## Si₄₀N₄₀O₂₀ glass (at.%), H incorporated on the O site
DFT-HSE06 results
remark: this method missed its lab check in oxides; a learned potential made the glass; only 3 of 6 sites gave a value
site-to-site standard deviation of the vertical transition level (-1 → 0) relative to the valence band maximum: 0.03 eV

## Si₂₉Se₇₁ glass
r2SCAN+rVV10 results
remark: a learned potential made the glass
constant-volume specific heat (harmonic approximation, 500 K): 0.372 J/g·K
constant-volume specific heat (harmonic approximation, 600 K): 0.377 J/g·K

## amorphous As36Se64
r2SCAN+rVV10 results
remark: a learned potential made the glass; this method failed its lab check; its conductivities tend to be low
AF thermal conductivity at 100 K: 0.134 W/(m·K)
AF thermal conductivity at 150 K: 0.143 W/(m·K)
AF thermal conductivity at 200 K: 0.147 W/(m·K)
AF thermal conductivity at 250 K: 0.149 W/(m·K)
AF thermal conductivity at 400 K: 0.151 W/(m·K)
AF thermal conductivity at 500 K: 0.152 W/(m·K)

## (HfO₂)₀.₈₄₄(Al₂O₃)₀.₁₅₆ glass
r2SCAN+rVV10 results
remark: a learned potential made the glass; this method failed its lab check; its conductivities tend to be low
AF thermal conductivity at 600 K: 0.998 W/(m·K)

## amorphous Hf2Si2O5N2, Pb on Hf's site, mean over sites
DFT-HSE06 results
remark: this method failed its lab check in oxides; a learned potential made the glass
Hubbard correlation energy U_eff of the center with charge -1: -0.45 eV

## Si₂₂B₂₇N₂₇H₂₄ glass (at.%, density 2.616 g/cm³)
r2SCAN+rVV10 results
remark: a learned potential made the glass; the glass is under strong stress
electronic dielectric constant: 6.34
static dielectric constant (electronic + ionic): 10.6

## non-crystalline Fe₆₅B₃₅
DFT-r2SCAN results
remark: a learned potential made the glass
constant-volume specific heat (harmonic approximation, 100 K): 0.221 J/g·K
constant-volume specific heat (harmonic approximation, 150 K): 0.334 J/g·K
constant-volume specific heat (harmonic approximation, 200 K): 0.410 J/g·K
constant-volume specific heat (harmonic approximation, 250 K): 0.463 J/g·K
constant-volume specific heat (harmonic approximation, 300 K): 0.500 J/g·K
constant-volume specific heat (harmonic approximation, 400 K): 0.545 J/g·K

## (TiO₂)₀.₇₃(HfO₂)₀.₂₇ glass
r2SCAN+rVV10 results
remark: a learned potential made the glass
constant-volume specific heat (harmonic approximation, 500 K): 0.571 J/g·K
constant-volume specific heat (harmonic approximation, 600 K): 0.592 J/g·K